Calculated properties

Calculations on the point defect La_{Mo} in alpha-MoTe2 with DD-RSH-CAM (remark: this charge state isn't settled) yield a distance from the La atom to its nearest neighbour, Te (charge 0) of 3.02 Å, a displacement of the La atom from the lattice site (charge 0) of 0.03 Å, a distance from the La atom to its nearest neighbour, Te (charge -1) of 3.02 Å, a displacement of the La atom from the lattice site (charge -1) of 0.04 Å, a distance from the La atom to its nearest neighbour, Te (charge -2) of 3.01 Å and a displacement of the La atom from the lattice site (charge -2) of 0.02 Å.